{"compound": "the reaction Ni(dmap)* → Ni* + dmap* on Al-terminated NiAl(100)", "system": "dmap: 1-dimethylamino-2-propoxide", "method": "rev-vdW-DF2", "Ni-N distance in the transition state (breaking bond) [Å]": 2.76, "magnitude of the transition state's imaginary frequency (rigid slab) [cm-1]": 62, "net Bader charge on the adsorbate in the transition state [e]": -2.65, "zero-point correction to the forward barrier [eV]": -0.06}